Computed values

* RaSnF6 (R-3), (11-20) surface, 11.3 Å film: HISS+SOC EA 3.1 eV
* orthorhombic AgInSSe (I2_12_12_1, no. 24), Ga at the In position, on 1 of 8 sublattice sites: HSE cell length a 5.952 Å, b-axis length 6.082 Å, c-axis length 11.52 Å, ⟨d⟩ from the doped site to its 4 NNs 2.370 Å, change in average atomic volume -1.528 %
* trigonal In3PAs2 (P-3m1, no. 164), neutral In monovacancy (next to 6 As), 24-atom cell, μ_i = μ_i(pure element): GGA-PBEsol defect formation energy 2.0 eV
* cubic TaNbVW(110) slab (F-43m, no. 216), 11.2 Å thick film: LDA work function 4.9 eV